Formula, Space group, Theory, Result
GeNb2O6, Cc, r2SCAN meta-GGA, hole mass (at 40° from the normal to the bc plane) 0.92 m_e; hole mass (at 40° from c) 3.7 m_e; hole mass (along b) 8.6 m_e
Hf5FeSb2, I4/mcm, r2SCAN meta-GGA, mean Bader basin volume (Hf) 17.2 Å³; mean Bader basin volume (Fe) 19.6 Å³; mean Bader basin volume (Sb) 29.2 Å³
ordered Ba₂Ge₀.₅Si₀.₅, "R3̄m, rhombohedral", r2SCAN meta-GGA, field gradient Vzz (Ge) 0.111 ×10²¹ V/m²; field gradient's asymmetry (Ge) 0.00; quadrupole coupling size (Ge) 0.525 MHz; highest NQR line (Ge) 0.088 MHz; field gradient Vzz (Si) -0.038 ×10²¹ V/m²; field gradient's asymmetry (Si) 0.00
CsCd₄As₃, "R3̄m, rhombohedral", r2SCAN+rVV10, field gradient Vzz (Cs) -10.5 ×10²¹ V/m²; field gradient's asymmetry (Cs) 0.00; quadrupole coupling size (Cs) 0.869 MHz; highest NQR line (Cs) 0.186 MHz
Cu₃SiSe₄, "I4̄2m, tetragonal", r2SCAN meta-GGA, interband ε2 (0.5 eV) 24; interband ε2 (0.75 eV) 7.1; interband ε2 (1 eV) 3.5; interband ε2 (1.25 eV) 1.5; interband ε2 (1.5 eV) 1.0; interband ε2 (2 eV) 0.41
LaPd₂P₂, "I4/mmm, tetragonal", r2SCAN meta-GGA, interband ε2 (3 eV) 11; interband ε2 (5 eV) 8.8
YAuZn₄, "P6̄m2, hexagonal", r2SCAN meta-GGA, formation energy -0.43 eV per atom
CsKSnI₄, "I4mm, tetragonal", r2SCAN+rVV10, field gradient Vzz (Cs) -2.26 ×10²¹ V/m²; field gradient's asymmetry (Cs) 0.00; quadrupole coupling size (Cs) 0.187 MHz; highest NQR line (Cs) 0.040 MHz; field gradient Vzz (K) -0.80 ×10²¹ V/m²; field gradient's asymmetry (K) 0.00
La₅Re₂O₁₂, "C2/m, monoclinic", HSE06 hybrid DFT, calculated least direct gap 1.24 eV
CsYSnI₆, "P312, trigonal", r2SCAN+rVV10, hole mass (in the ab plane) 3.3 m_e; hole mass (along c) 5.2 m_e
CuGaF6, R-3, r2SCAN meta-GGA, mean electron effective mass 21.00 electron masses
CuSbAs2, I-42d, r2SCAN+rVV10, states at the Fermi level per eV per atom of its element (Cu 3d) 0.049; states at the Fermi level per eV per atom of its element (Sb 5s) 0.029; states at the Fermi level per eV per atom of its element (Sb 5p) 0.026; states at the Fermi level per eV per atom of its element (As 4s) 0.008; states at the Fermi level per eV per atom of its element (As 4p) 0.11
K₂CuGeBr₅, "Cmc2₁, orthorhombic", r2SCAN+rVV10, mean electron effective mass 0.68 electron masses
Sc₂IrGa₃, "P6₃/mmc, hexagonal", r2SCAN meta-GGA, formation energy -0.83 eV per atom
YSiF7, P21/c, r2SCAN meta-GGA, formation energy -3.90 eV per atom
TaMoMn₄, "F4̄3m, cubic", r2SCAN meta-GGA, plasma frequency 1.70 eV; rms Fermi velocity 1.22 ×10⁵ m/s; resistivity times mean free path 22.6 ×10⁻¹⁶ Ω m²
C13H8Co2MoO7, P-1, r2SCAN+rVV10, nearest neighbours (H–C) 1.08 Å; nearest neighbours (C–O) 1.14 Å; nearest neighbours (C–C) 1.41 Å; nearest neighbours (Co–C) 1.74 Å; nearest neighbours (Mo–C) 2.04 Å
Ti₂Zn₂Al, "Cmmm, orthorhombic", r2SCAN meta-GGA, net magnetic moment 0.34 μB per atom
KLi2(OH)3, P21/m, r2SCAN+rVV10, "electrons per atom (filled shells, K 3p) 6.0; band centre from the valence band top (filled shells, K 3p) -11.58 eV; electrons per atom (filled shells, O 2p) 5.3; band centre from the valence band top (filled shells, O 2p) -1.62 eV; electrons per atom (filled shells, H 1s) 0.3; band centre from the valence band top (filled shells, H 1s) -4.54 eV"
Au5Zn4Ga, P4/mmm, r2SCAN meta-GGA, colour CIELAB (L*) 88; colour CIELAB (a*) 1; colour CIELAB (b*) -1; colour CIELAB (C*) 1
Na₂Li(NH₂)₃, "P4₂/m, tetragonal", r2SCAN with spin–orbit coupling, valence spin splitting 0.00 meV; valence spin splitting coefficient α 0.00 eV Å; conduction spin splitting 0.00 meV; conduction spin splitting coefficient α 0.00 eV Å
LaMgRu, P-62m, r2SCAN meta-GGA, width of hyperbolic range 0.00 eV; mean interband ε2 from 800 to 2500 nm 50
Y₃Fe₂Ni₇, "R3̄m, rhombohedral", r2SCAN meta-GGA, plasma frequency 2.06 eV; rms Fermi velocity 1.91 ×10⁵ m/s; resistivity times mean free path 24.0 ×10⁻¹⁶ Ω m²; lowest plasma frequency 1.70 eV; highest plasma frequency 2.22 eV; resistivity times mean free path along best axis 20.6 ×10⁻¹⁶ Ω m²
Ti2VZnN, P4/mmm, r2SCAN meta-GGA, field gradient Vzz (Ti) -8.00 ×10²¹ V/m²; field gradient's asymmetry (Ti) 0.16; quadrupole coupling size (Ti) 47.8 MHz; highest NQR line (Ti) 10.2 MHz; field gradient Vzz (V) -10.2 ×10²¹ V/m²; field gradient's asymmetry (V) 0.00